Simulation summary

Compound	Case	Functional	Remark	Result
a-InGaZnO4 at a low density of 5.24 g/cm³	O atom (bonded to 2 In and 1 Ga; 3.36 Å from the defect) at interstitial H (charge -1; as a hydroxyl; nearest metals Ga at 2.4 Å, Zn at 2.5 Å, Ga at 3.1 Å, Ga at 3.6 Å and Zn at 3.6 Å)	DFT-r2SCAN	not checked against measurements; a learned potential made the glass; it may ionize in a larger cell; metals trap two of the electrons, and in HSE06 such forms are almost never as stable as charge +1; includes a lasting rearrangement of the glass; without the cell's charged background, about 0.2 eV higher per unit of positive charge; with the core hole its sign may differ	initial-state O 1s binding-energy shift (relative to its element's mean in the defect-free film) -0.05 eV; initial-state O 1s binding-energy shift (relative to the same atom without the defect) -0.01 eV
dissociative (e,2e) ionization of gas-phase GeH(OH)3 to OH⁺ and neutral GeH(OH)2	-	CCSD(T)//ωB97X-D3(BJ)	not checked against measurements	thermochemical threshold energy at 0 K 17.54 eV
a free-standing (210) film of 16 cation layers cut from rock salt (Fm-3m) MgO	2×1 cell, with 2 HF taken up on each face per 39 Å² cell	r²SCAN+rVV10	not checked against measurements; sensitive to the arrangement of H; the k-mesh can miss a band edge	electron affinity (from the bulk band edge, mean of both faces) 0.64 eV
the reaction TaCp(CO)4(g) + Si2Cl6(g) + 11/2 H2(g) → TaSi2(s) + 5/2 C2H4(g) + 4 CO(g) + 6 HCl(g)	-	optB88-vdW//rev-vdW-DF2	this method missed its lab check, putting depositions too far uphill	electronic reaction energy 7.34 eV; reaction free energy with each gas at 1 bar (200 °C) 3.52 eV; reaction free energy with each gas at 1 bar (300 °C) 2.71 eV; reaction free energy with each gas at 1 bar (400 °C) 1.92 eV